Calculated properties

In3VO6 (R-3) by LAK → calculated smallest vertical gap minus band gap with the Lebeda–Aschebrock–Kümmel (LAK) functional 0.26 eV
monoclinic ZnSnSbP (Cc, no. 9) by LAK → calculated smallest vertical gap minus band gap with the Lebeda–Aschebrock–Kümmel (LAK) functional 0.00 eV